sodalite-type Mg4P6N12S by r²SCAN -> theoretical density 2.82 g/cm^3, energy above the convex hull of competing phases -98 meV/atom, atomization energy per atom 4.83 eV/atom